DFT results

At the r²SCAN+D3(BJ)-ATM+SOC level, the Sr-Mg compound Sr4Mg3 in I4/mmm, tetragonal shows an average DOS within approximately ±0.2 eV of the Fermi level of 0.868 states/eV per atom.
According to r²SCAN+SOC, the (10-11) surface of Au4Zn in R-3m (10.0 Å film) has an average DOS within approximately ±0.2 eV of the Fermi level of 0.311 states/eV per atom.
At the r²SCAN level, a (110)-oriented Sc4Te4Se surface in C2/m, monoclinic (slab thickness = 15.1 Å) shows an average DOS within approximately ±0.2 eV of the Fermi level of 0.510 states/eV per atom.
At the LDA level, the Mn-Pt-Ni compound Mn2Pt6Ni in Fmmm, orthorhombic (remark: not the ground state) shows an average DOS within approximately ±0.2 eV of the Fermi level of 0.972 states/eV per atom, a spin polarisation near the Fermi level of 44.56 % and a largest local spin magnetic moment μ_spin of 3.137 μ_B.